compound; symmetry; method; shear modulus [GPa]; Young's modulus [GPa]
Y2NiIn2Sn4; Cmmm; DFT (r2SCAN); 41; 102
LuRh3B; Pm-3m; DFT (PBEsol); 103; 267
BaSbF5; Pbcm; DFT (r2SCAN); 18; 45
Cr3GaN; P-4m2; DFT (r2SCAN); 68; 173
Hf8N5; P-4m2; DFT (r2SCAN); 91; 240
RhSbAs; P21/c; DFT (r2SCAN); 81; 202
Ge5Te6; C2/m; DFT (r2SCAN); 17; 42
ScCrC2; P63/mmc; DFT (r2SCAN); 140; 338
Ti3SiC; Cmcm; DFT (r2SCAN); 114; 280
La3RuTl; P63/m; DFT (r2SCAN); 20; 51
Y3ZnGa2; P-3m1; DFT (r2SCAN); 41; 104
HfZr2Rh3; Immm; r²SCAN+rVV10; 64; 173